La3YPSbBi2 (space group No. 6) by optB88-vdW (remark: doubtful: it includes the strain energy of another functional's geometry) → formation energy referenced to the P2/m phases of La4PSbBi2 and Y4PSbBi2 4.334 meV/atom